{"formula": "OsCd3In8Sn4As16", "sg": "I-4m2", "xc": "HSE06", "calculated band gap [eV]": 0.00}